At the PBEsol on HSE06 geometries level, the (Hf(Ge)–Si(Ge)) defect complex in quartz-type germanium(IV) oxide (charge +1, spin 1/2, about C1 symmetry, nucleus: Ge with 4 O at 1.73 to 1.76 Å, 3.48 Å from the atom with the most spin) (remark: HSE06, which gave the structure, may spread the hole too far; the isotropic part lacks core polarization) shows an isotropic ⁷³Ge hyperfine coupling a of 2.79 MHz and an axial ⁷³Ge hyperfine coupling b (A∥ = a + 2b) of -0.10 MHz.
According to r2SCAN on HSE06 geometries, the (S(Ge)–Si(Ge)) defect complex in germanium (at the measured lattice, charge +1, spin 1/2, about Cs symmetry, nucleus: Ge with 4 Ge at 2.44 to 2.45 Å, 3.92 Å from the atom with the most spin, mean of 2 alike) (remark: the isotropic part lacks core polarization) has an isotropic ⁷³Ge hyperfine coupling a of -18.0 MHz and an axial ⁷³Ge hyperfine coupling b (A∥ = a + 2b) of -1.47 MHz.
At the HSE06 hybrid DFT level, Fe on Si's site in zinc-blende SiGe [F-43m] (an ordered alloy, charge -2, spin 2, about Td symmetry, nucleus: Ge with 3 Si at 2.38 to 2.39 Å and 1 Fe at 2.43 Å, 2.43 Å from the atom with the most spin, mean of 4 alike) (remark: the isotropic part lacks core polarization) shows an isotropic ⁷³Ge hyperfine coupling a of -7.52 MHz and an axial ⁷³Ge hyperfine coupling b (A∥ = a + 2b) of -1.07 MHz.